Calculated properties

Within r²SCAN, a Ga atom (neighbours O at 1.78, 1.80 and 1.80 Å; nearest metal Zn at 2.99 Å; 2.55 Å from the defect) at an O vacancy (charge +2; the missing O was bonded to 3 Ga and 1 Zn; nearest metals Ga at 2.4 Å, Ga at 2.4 Å, Ga at 2.5 Å, Zn at 2.7 Å and Zn at 3.0 Å) in a-GaZnO (Ga:Zn = 2:1) (remark: such values missed their lab check; a learned potential made the glass; includes a lasting rearrangement of the glass) is found to have a ⁷¹Ga quadrupole coupling constant (C_Q) of 56.8 MHz and an EFG asymmetry parameter η of 0.40.